Calculated properties

1. Ag3B2La (space group P6/mmm): PET-MAD-S 1.6 (machine-learned potential) elastic constant C44 59.71 GPa, Poisson's ratio (Hill average) 0.335, longitudinal speed of sound in a polycrystal 4.440 km/s, transverse speed of sound in a polycrystal 2.213 km/s, elastic Debye temperature 294.2 K
2. zinc-blende BeSe (space group F-43m), +2.4% uniaxial strain along [110], other dimensions held: GW (G₀W₀@PBE) theoretical smallest direct gap 5.528 eV [measured: unstrained BeSe (zincblende, F-43m): smallest direct gap 5.5 eV (direct gap at zone centre)]
3. rock-salt strontium sulphide, -1.2% uniaxial strain along [111]: PBEsol lattice constant a 5.967 Å, density 3.743 g/cm³, mean distance to the nearest neighbour 2.983 Å, shortest distance from Sr to its first shell of neighbours 2.983 Å, longest distance from Sr to its first shell of neighbours 2.983 Å, mean transverse strain 0.354 % [measured: unstrained SrS (cubic, Fm-3m): density 3.7 g/cm³ (288 K); unstrained SrS (rock salt, Fm-3m): a = 6.01 Å]
4. HI3Na4 (space group Pm-3m): MS2 mean electron effective mass 0.44 electron masses